Within DFT-r2SCAN, the (001) GdPd2Ge2 surface [I4/mmm] (terminated by half a plane of Gd, with Ge beneath) is found to have a magnetization integrated within the sphere around each topmost Gd atom of 7.13 μB.
Within DFT-r2SCAN, the (100) MnRu6Si5 surface [Cmmm] (MnRu6Si5-terminated, with MnRu6Si5 beneath) is found to have a magnetization integrated within the sphere around each topmost Mn atom of 3.98 μB.
Within DFT-r2SCAN, the (103) surface of U2O2Te [I4/mmm] (ending in O over U) is found to have a magnetization integrated within the sphere around each topmost U atom of 2.21 μB.
Within r²SCAN+U, the (100) surface of V2SiO4 [Pnma] (ending in V over 2 O) is found to have a magnetization integrated within the sphere around each topmost V atom of 1.98 μB.
Within DFT-r2SCAN, the (100) Cr3Ge surface [Pm-3n] (terminated by half a plane of Cr, with Cr2Ge beneath) is found to have a magnetization integrated within the sphere around each topmost Cr atom of 3.49 μB.
Within DFT-r2SCAN, the (001) CoGa2Se4 surface [I-4] (terminated by half a plane of Ga, with 2 Se beneath) is found to have a magnetization integrated within the sphere around each topmost Co atom of 2.21 μB.
the (100) Sr4Mn3O10 surface [Cmce] (terminated by half a plane of O, with 2 O and Sr4Mn3O4 beneath) was studied in r²SCAN+U, where its magnetization integrated within the sphere around each topmost Mn atom equals 2.44 μB.
Within r²SCAN+rVV10, the (010) Ba4Fe3Se10 surface [P21/c] (Se-terminated, with half a plane of Fe, Se, Se, Ba, Ba and FeSe2 beneath) is found to have a magnetization integrated within the sphere around each topmost Fe atom of 3.33 μB.